[MS-B86bl] CuAuAg7 in P312: formation energy = 0.01 eV per atom
[HSE06] TaMo in C2/m (remark: doubtful: it includes the strain energy of another functional's geometry): formation energy = -0.19 eV per atom